We ran DFT-r2SCAN on orthorhombic Hf3CuN (#63) and found that its net magnetization is 0.00 μ_B/atom.

When the (211) surface of GdV2O4 (I41/amd) is calculated with DFT-r2SCAN, the surface energy γ is 1.43 J m-2.